| compound | symmetry | system | method | remark | ΔQ in the one-dimensional configuration coordinate diagram (+1/0) [amu^½ Å] | peak atomic displacement for the +1/0 charge-state pair [Å] |
|---|---|---|---|---|---|---|
| rutile TiO2 | P42/mnm | Rh on Ti's site, net spin 2 μB at charge +1 and 1 μB at charge 0, in a metastable form at charge +1 and 0 | r2SCAN | depends on the cell's size | 1.28 | 0.07 |